When AlNO4 (space group P3121) (+4.5% shear strain between [0001] and [1-100]) is calculated with revPBE, the calculated E_gap is 5.6 eV.

We ran PBEsol on orthorhombic ReFePtNi (space group #47) (remark: not the ground state) and found that its calculated E_gap is 0.0 eV.

We ran PBE0@PBE on cubic Mg3CTe (space group #221) ((001) in-plane biaxial strain of -1.6%) and found that its calculated E_gap is 1.9 eV.

When orthorhombic Ni5AuSn2 (space group #38) (pressure: 5 GPa) is calculated with PBE, the calculated E_gap is 0.0 eV.

When rhombohedral LiCuCl2 (space group #166) (pressure: 3 GPa) is calculated with PW91, the calculated E_gap is 2.0 eV.

When tetragonal AlNbO4 (space group #115) is calculated with WC, the calculated E_gap is 2.2 eV.

We ran PBE on a sheet of ReW2S3Se3 and found that its calculated E_gap is 0.0 eV.

When tetragonal Th2SbPTe2 (space group #115) (lattice fixed to that of Th2AsPTe2) is calculated with PBEsol, the calculated E_gap is 0.0 eV.

When BaCrO2 (space group P4/mmm) (-3% biaxial strain in the (001) plane, other dimensions held) is calculated with PBE, the calculated E_gap is 0.0 eV.

When tetragonal CsPbI3 (space group #127) ((001) in-plane biaxial strain of -1.5%) is calculated with PBEsol, the calculated E_gap is 1.2 eV.

We ran r²SCAN+rVV10 on WMoSeTe3 (space group P3m1) and found that its calculated E_gap is 0.7 eV.

We ran WC on hexagonal ordered ZnS0.5Te0.5 (space group #186) and found that its calculated E_gap is 0.2 eV. Experimentally, ZnS0.5Te0.5 (alloy) has a band gap of 2.36 eV.